Formula, System, Method, Remark, Result
amorphous InGaZnO₄ cooled from the melt at 3 K/ps, "In atom (neighbours O at 2.12, 2.12, 2.19 and 2.20 Å; H at 1.81 Å; nearest metal Zn at 3.21 Å; 1.81 Å from the defect) at an O vacancy holding two H (charge 0; as two H on metals; the missing O was bonded to 3 Ga; nearest metals Ga at 1.6 Å, Ga at 2.1 Å, Ga at 2.8 Å, Ga at 2.9 Å and Zn at 3.3 Å)", LAK on r2SCAN geometries, "such values missed their lab check, which had only other elements; a learned potential made the glass; includes a lasting rearrangement of the glass", ¹¹⁵In quadrupolar coupling constant C_Q 213 MHz; electric field gradient asymmetry parameter 0.76
"GaN (wurtzite), Ca content 12.5% and Ti content 12.5% of cation sites", "stress-free, one quasi-random Ga36Ca6Ti6N48 cell, single domain", r2SCAN+rVV10, not checked against measurements, C11 280 GPa; C12 134 GPa; C13 109 GPa; C33 273 GPa; C44 74 GPa